Computed values

Nb4Ru [R-3m] was studied in r²SCAN, where its total magnetic moment per atom equals 0.00 Bohr magnetons per atom.
tetragonal Ba2 Hf1 O6 Ti1 [P4mm] was studied in HSE06, where its calculated smallest direct gap equals 4.14 eV, its calculated band gap in the presence of spin-orbit coupling equals 4.10 eV, its ρ equals 7.22 g cm⁻³ and its E_hull (compound itself excluded from the hull) equals 1 meV/atom. In experiments on BaHf0.5Ti0.5O3 (alloy, amorphous), the optical gap is 4.6 eV (film, direct allowed transition fit, spectroscopic ellipsometry).